Simulation summary

CdHgSeTe [P3m1]; PBE+D3(BJ); formation energy from the elements: -0.3 eV/atom
MnNiCoPd [P4mm, #99]; DFT-r2SCAN (remark: doubtful: it includes the strain energy of another functional's geometry); formation energy from the elements: -0.1 eV/atom